compound	symmetry	system	theory	remark	surface energy [J/m2]	expt.
fct CoPt(110) slab	-	7.5-Å-thick slab	PBEsol	-	2.6	-
Ge5Si2C	P3m1	(11-20) surface, 5.6 Å film	PBE	doubtful: it includes the strain energy of another functional's geometry	0.7	-
monoclinic La4N3H3(100) slab	P2/m, no. 10	18.0-Å-thick slab	PET-OMAD-S (machine-learned potential)	-	0.5	-
hexagonal Mn3Sn(0001) slab	P63/mmc, no. 194	6.5-Å-thick slab	LDA	doubtful: it includes the strain energy of another functional's geometry	1.9	-
rhombohedral V2O3(0001) slab	-	9.5-Å-thick slab	PBEsol+U	doubtful: it includes the strain energy of another functional's geometry	2.5	-
chalcopyrite CuInSe2(110) slab	I-42d, no. 122	4.1-Å-thick slab	LDA	doubtful: it includes the strain energy of another functional's geometry	0.4	-
trigonal TaNbC(11-20) slab	P3m1, no. 156	6.2-Å-thick slab	MACE-MPA-0 (machine-learned potential)	-	2.9	-
monoclinic Co2GeSi(100) slab	P21, no. 4	8.9-Å-thick slab	PBE	doubtful: it includes the strain energy of another functional's geometry	1.4	-
Cu2Sb-type MnAlGe(100) slab	-	7.7-Å-thick slab	PET-OMat-S (machine-learned potential)	-	1.3	-
orthorhombic TiRuO4(100) slab	Cmmm, no. 65	6.5-Å-thick slab	MACE-MPA-0 (machine-learned potential)	-	0.7	-
Pd	Fm-3m	(110) surface, 21.9 Å film	vdW-DF-C09	doubtful: it includes the strain energy of another functional's geometry	2.4	Pd (fcc, Fm-3m): mean surface energy = 2.1 J/m²
güggenite (MgCu2O3)	-	(010)-oriented surface, 4.8-Å-thick slab	PBE	-	1.2	-
NaCl-type CsI(001) slab	-	11.4-Å-thick slab	PBE	doubtful: it includes the strain energy of another functional's geometry	0.1	-
orthorhombic La2SnS5(100) slab	Pbam, no. 55	7.9-Å-thick slab	PET-OMAD-S (machine-learned potential)	-	0.2	-
half-Heusler ZrNiSn(110) slab	-	4.3-Å-thick slab	CHGNet 0.3.0 (machine-learned potential)	-	1.1	-
zinc-blende ZnSe(110) slab	F-43m, no. 216	10.0-Å-thick slab	rev-vdW-DF2	doubtful: it includes the strain energy of another functional's geometry	0.5	surface energy = 0.6 J/m² ((110) face, fracture energy, fracture experiments)
trigonal PbCdSnTe3(11-20) slab	P3m1, no. 156	4.4-Å-thick slab	PBEsol	-	0.2	-
monoclinic HfTiO4(010) slab	Pc, no. 7	10.0-Å-thick slab	PBE	-	1.3	-
monoclinic Ga5AlP6(010) slab	Cm, no. 8	5.8-Å-thick slab	PBE	doubtful: it includes the strain energy of another functional's geometry	0.8	-
ZnSiSb2	R3m	(11-20) surface, 4.3 Å film	PBEsol	doubtful: it includes the strain energy of another functional's geometry	0.5	-
WC-type MoN(11-20) slab	-	7.1-Å-thick slab	PET-OMAD-S (machine-learned potential)	-	2.1	-
4H-Au	P63/mmc	(0001) surface, 12.0 Å film	RPBE	doubtful: it includes the strain energy of another functional's geometry	0.4	Au (Fm-3m): mean surface energy = 1.41 J/m² (at melting point, in vacuum, zero creep)
orthorhombic HfMoO5(100) slab	Pmn21, no. 31	9.6-Å-thick slab	PET-MAD-S 1.6 (machine-learned potential)	-	0.4	-
γ-TaNO(100) slab	-	6.2-Å-thick slab	PBEsol	-	0.8	-